DFT results

* gaseous C8H11 (SMILES C[C](C)C1=CC=CC1): ωB97M-V//ωB97X-D3(BJ) (remark: not checked against measurements) adiabatic ionisation potential (AIP) 6.31 eV
* bare Si(001)-2×1, band of the symmetric Si-H stretch of SiH2 bonded to C and Si (one mode per cell) at the reacting site after the step Si2H6(g) → Si2H5* + H* (at the two atoms of one dimer (bare Si and bare C)), 2.4 nm² surface cell: rev-vdW-DF2 (remark: not checked against measurements; the product may have lower forms) out-of-plane IR intensity per cell 14 km/mol
* metathesis reaction RuCl4 + AlH3 → RuHCl3 + AlH2Cl in the gas phase: ωB97M-V//ωB97X-D3(BJ) (remark: not checked against measurements; a ground state's spin is unsure) enthalpy change from reactants to products at 298 K -149.7 kJ/mol, Gibbs free energy change for the reaction at 100 °C and 1 bar -158.7 kJ/mol, Gibbs free energy change for the reaction at 200 °C and 1 bar -161.5 kJ/mol, Gibbs free energy change for the reaction at 300 °C and 1 bar -164.4 kJ/mol, Gibbs free energy change for the reaction at 400 °C and 1 bar -167.3 kJ/mol
* adsorbed SiF + adsorbed H → adsorbed HF + adsorbed Si over Ru(0001): RPBE//rev-vdW-DF2 activation energy Ea (reference: reactants adsorbed separately) 2.39 eV